BiAcCs₂Te₄ (P2/m)
functional: r2SCAN
formation energy: -1.25 eV/atom

GaFe₅Ti₄(101) slab (P4/mmm), 5.7 Å slab
functional: PET-OMat-S (machine-learned potential)
γ_surf: 2.54 J/m^2

Sn₂CoCe₂La₄ (Amm2)
functional: PBEsol
calculated density: 7.501 g/cm³
average nearest-neighbour interatomic distance: 3.059 angstrom
lattice parameter along the a axis: 4.073 angstrom
unit cell dimension b: 14.67 angstrom
c: 8.388 angstrom
mean interatomic distance between lanthanum and its 2 nearest neighbouring atoms: 2.948 angstrom

Ag₃Te(100) slab (I4/mmm), 4.3 Å slab
functional: r2SCAN
VBM depth below vacuum: 4.16 eV

Ga₃Au₄Sb₃ (P3m1), Ag_{Au} defect (site 3 of 4), site fraction 1/12
functional: r2SCAN
substitutional energy: 0.64 eV

InNi₂Zr₂(110) slab (Cmmm), 3.8 Å slab
functional: PBEsol
remark: doubtful
electronic density of states near the Fermi level (within about 0.2 eV): 1.384 states/eV per atom

Zr4RuAlC2 (P-6m2)
functional: HSE06
computed energy band gap: 0.00 eV

Si₂C (P2/m), neutral v_{C} defect (next to 1 C), 24-atom supercell
functional: LDA
electronic density of states near the Fermi level (within about 0.4 eV): 0.195 states/eV per atom

Sn₄Cu₃PdSr₂ (P4̄m2), neutral v_{Cu} defect (4-fold site), relative to the pure elements, supercell of 30 atoms
functional: r2SCAN+D3(BJ)-ATM
formation enthalpy: 0.54 eV

Co7Ge (Pmm2)
functional: r2SCAN
lattice parameter along the a axis: 4.071 angstrom
unit cell dimension b: 4.977 angstrom
c: 4.350 angstrom

HgCd₂PbSe₄ (I4̄2m)
functional: DD-r2SCANH
computed energy band gap: 1.93 eV

Ru₅Cr₈, thin film exposing the (101̄1) face, approximately 8 Å thick, with Mo on the outermost Cr sites
functional: HSE06
work function Φ: 4.35 eV

RuTaO₄(100) slab (I4₁md), 10.2 Å slab
functional: LDA
remark: doubtful
work function Φ: 5.63 eV

Ca₂Ge₃O₈(110) slab (C2/m), 5.1 Å slab
functional: LDA
VBM depth below vacuum: 7.24 eV

MoRu2Al (P4/mmm), (110) surface, 6.3 Å film
functional: r2SCAN
average nearest-neighbour interatomic distance: 2.557 angstrom
slab thickness between the outermost nuclei: 4.599 angstrom
minimum distance between any two atoms: 2.538 angstrom

Sn2In3AuS8 (R3m), neutral Sn vacancy (4-fold site), 28-atom cell, from the pure elements
functional: r2SCAN+D3(BJ)
formation enthalpy: 0.65 eV

Tl₂SeBr₆ (I4/m), neutral v_{Tl} defect, relative to the pure elements, supercell of 36 atoms
functional: WC
remark: doubtful: it includes the strain energy of another functional's geometry
formation enthalpy: 2.91 eV

Ba2P (Fd-3m), (110) surface, 11.6 Å film
functional: r2SCAN+D3(BJ)-ATM+SOC
work function Φ: 2.18 eV

Ga5Al2As4Sb3 (Cm), Te substituting for As (site 4 of 4), 1 in 12
functional: r2SCAN+D3(BJ)-ATM
remark: doubtful
substitutional energy: 0.84 eV

V3SnGe5 (C2)
functional: PBEsol
bulk modulus K: 140 GPa

Ge₅C (P3̄m1), neutral v_{C} defect, supercell size: 36 atoms, chemical potential limit: Ge-rich
functional: SevenNet-l3i5 (machine-learned potential)
remark: doubtful: it relaxed to a cell whose proportions differ from the given one's by over 8%
formation enthalpy: 0.06 eV

AlCa₂GeAs(010) slab (P2₁/m), 16.9 Å slab
functional: HSEsol
EA: 2.94 eV

BeCd3Te4 (I-42m), (100) surface, 15.7 Å film
functional: HSE06
EA: 4.51 eV

rock-salt ZrC (Fm3̄m), Ir_{Zr} defect, site fraction 1/16
functional: PBEsol
electronic density of states near the Fermi level (within about 0.4 eV): 0.283 states/eV per atom